Calculated properties

Compound  Symmetry  System  Functional  Remark  Eb,n (classical, CC diagram, q = -1 before capture) [eV]  Marcus barrier for conduction-band electron capture by the -1 charge state [eV]
o-HfO₂  Pca2₁  Ti-for-Hf substitution, net spin moment: 1 μB for charge -1, 2 μB for charge -2  HSE06 hybrid DFT  such barriers missed their lab check, and real ones can be far lower  0.00  0.00